Calculated properties

Formula	System	Method	Mean N–Ga distance over 3 neighbors of the defect N atom in a 64-site cell with one k-point [angstrom]
cubic gallium monoarsenide	N replacing As adjacent to Zn replacing Ga, trigonal C_3v center, charge q = -1	PBEsol at r2SCAN's lattice	2.026